Calculated properties

When the attack of OH⁻ on SiF<sub>3</sub>-OZr(OH)<sub>3</sub> (a cluster representing zirconium silicate) that breaks the Si–O bond in water (3 further explicit waters, etchant at 1 mol/L, an alternative to the lowest path found, associative path) is calculated with PBE0-D3(BJ)/SMD//B3LYP-D4 (remark: this method missed its lab check; the metal has fewer neighbors than in many solids, so may react far more easily than its film; the metal may hold too few waters; forms with a further bridge, which can be much lower, were left out), the ΔG‡ at 25 °C (maximum rise in G from the reactants or any prior minimum) is 61.9 kJ/mol.
When the breaking of the Sn-O bond in a cluster model of SnO<sub>2</sub>, Sn(OH)<sub>3</sub>-OSn(OH)<sub>3</sub>, by HF with H<sub>3</sub>O⁺ participation in the aqueous phase (3 further explicit waters, etchant at 1 mol/L, its parts already together, an alternative to the lowest path found, a path on which the metal first binds the new group) is calculated with ωB97M-V/SMD//B3LYP-D4 (remark: this method missed its lab check; the metal has fewer neighbors than in many solids, so may react far more easily than its film; the metal may hold too few waters; ωB97M-V's barriers on metals are below measured ones; forms with a further bridge, which can be much lower, were left out), the ΔG‡ at 25 °C (maximum rise in G from the reactants or any prior minimum) is 46.8 kJ/mol.